First-principles data

S grain-boundary diffusion in fcc Ag along the Σ5 (210)[001] symmetric tilt boundary was studied in DFT (r2SCAN) (remark: this method missed its lab check; may depend on the cell's width), where its activation energy for migration of the S–vacancy pair on Ag sites along [001] equals 0.52 eV, its activation energy for migration of the S–vacancy pair on Ag sites along [1-20] equals 0.64 eV and its Em(S_i) along [001], interstitial or interstitialcy equals 0.49 eV.